DFT results

crystal, symmetry, case, method, remark, computed band gap [eV]
HfPtCuIn, "P4222, no. 93", -, mBEEF, -, 0.00
L12-ordered CoPt3, -, -1% uniaxial strain along [001], DFT-PBEsol, -, 0.00
Nb4WCr3N4, Amm2, +0.5% uniaxial strain along [100], DFT-HSE06, -, 0.00
NiCu6, "C2/m, no. 12", +0.75% uniaxial strain along [010], DFT-r2SCAN, -, 0.00
NbMnGa, P63/mmc, -, DFT-HSE06, -, 0.00
Cd2Si, "Fm-3m, no. 225", -, DFT (LDA), -, 0.00
BeFeSi, "I4mm, no. 107", on the lattice of BeOsSi, DFT-r2SCAN, -, 0.34
C3H5Br5NNb, "Pna21, no. 33", -, HSE06+D3(BJ), -, 2.70
Co2OS, I-42d, -, DFT-r2SCAN, not the ground state; doubtful, 0.00
LaCdPS, "R-3m, no. 166", -, DFT-HSE06, -, 1.18
YGa3B4O12, R32, at 16 GPa, GW (G0W0@r2SCAN), -, 7.90
Zn2SSe, "R3m, no. 160", -, DFT-PBEsol, -, 1.43